Formula; Symmetry; System; Functional; Remark; Result; experimental value
IrMoO₅; #38; (001) biaxial strain, ε_∥ = -2.4%, ε_⊥ = 0; PBE; -; "near-Fermi-level density of states (DOS, window half-width ≈ 0.2 eV) 0.275 states/eV per atom; E_strained − E_unstrained 29.64 meV per atom; mean in-plane normal stress in the tension-positive convention -15.92 GPa"; -
LaBiN₂Br₂; #25; -; SCAN; doubtful; near-Fermi-level density of states (DOS, window half-width ≈ 0.2 eV) 0.356 states/eV per atom; -
Ta₂NbW₂C₅; #12; uniaxial strain ε = +1.5% along [001]; optB88-vdW; -; near-Fermi-level density of states (DOS, window half-width ≈ 0.2 eV) 0.417 states/eV per atom; -
HfPtSe₂Te₂; #10; under 1 GPa pressure; PBE; -; near-Fermi-level density of states (DOS, window half-width ≈ 0.2 eV) 0.238 states/eV per atom; -
NbTaV₂Si₄; #47; -; PBE; -; near-Fermi-level density of states (DOS, window half-width ≈ 0.2 eV) 0.587 states/eV per atom; -
Co₂PtRuSi₄; #6; -; SCAN; -; near-Fermi-level density of states (DOS, window half-width ≈ 0.2 eV) 0.346 states/eV per atom; -
PbSnGeTe₄; -; two-dimensional crystal, biaxial in-plane strain ε = +0.8%; PBEsol; -; "near-Fermi-level density of states (DOS, window half-width ≈ 0.2 eV) 0.517 states/eV per atom; E_strained − E_unstrained 0.575 meV per atom; mean in-plane 2D stress (positive = tensile) 0.621 N/m"; -
CdAu₂Sn; #216; at the lattice parameters of CdZn₂Sn; PBE; doubtful; near-Fermi-level density of states (DOS, window half-width ≈ 0.2 eV) 0.359 states/eV per atom; -
YNi₂Si₂; #139; uniaxial [001] strain of +2%, laterally clamped; r2SCAN; -; near-Fermi-level density of states (DOS, window half-width ≈ 0.2 eV) 0.619 states/eV per atom; -
WVN₂; #156; -; PW91; -; "near-Fermi-level density of states (DOS, window half-width ≈ 0.2 eV) 0.809 states/eV per atom; mean carrier speed at the Fermi energy 2.012 10⁵ m/s"; -
LaPd₅; #191; (0001) biaxial strain, ε_∥ = +3%, ε_⊥ = 0; PBEsol; -; near-Fermi-level density of states (DOS, window half-width ≈ 0.2 eV) 0.901 states/eV per atom; -
AlB2-type scandium diboride; #191; -; LAK; -; "near-Fermi-level density of states (DOS, window half-width ≈ 0.2 eV) 0.273 states/eV per atom; mean carrier speed at the Fermi energy 6.392 10⁵ m/s"; -
Pb₂Rh; #140; -; optB88-vdW; -; near-Fermi-level density of states (DOS, window half-width ≈ 0.2 eV) 0.596 states/eV per atom; -
Fe4CoPt3; I4/mmm; -1.2% biaxial strain in the (001) plane; LDA; -; "near-Fermi-level density of states (DOS, window half-width ≈ 0.2 eV) 0.909 states/eV per atom; spin polarization P close to the Fermi level -37.64 %; largest atomic spin magnetic moment 2.716 μ_B"; -
copper; -; -; PBE; -; "near-Fermi-level density of states (DOS, window half-width ≈ 0.2 eV) 0.306 states/eV per atom; mean carrier speed at the Fermi energy 10.86 10⁵ m/s; Hill-averaged shear modulus G_H 49.92 GPa; modulus of elasticity (Hill average) 133.8 GPa; elastic stiffness coefficient c11 173.5 GPa; elastic stiffness coefficient c12 121.8 GPa"; shear modulus = 48.3 GPa (293 K, isotropic aggregate), Young's modulus = 125 GPa (fcc, 298 K), C11 = 168.4 GPa (fcc), C12 = 123 GPa (fcc, single crystal, 298 K)
niobium-three-tin; #221; +3.6% shear, axes [001] and [110]; WC; -; "near-Fermi-level density of states (DOS, window half-width ≈ 0.2 eV) 0.997 states/eV per atom; E_strained − E_unstrained 6.227 meV per atom; shear stress 3.056 GPa"; -